DFT results

Zr4RuZn3 (P4/mmm) by r2SCAN meta-GGA => colour CIELAB (L*) 80, colour CIELAB (a*) -2, colour CIELAB (b*) 5, colour CIELAB (C*) 6
YNi2Al (#194) by r2SCAN meta-GGA => interband ε2 (0.5 eV) 57, interband ε2 (0.75 eV) 34, interband ε2 (1 eV) 18, interband ε2 (1.25 eV) 15, interband ε2 (1.5 eV) 16, interband ε2 (2 eV) 15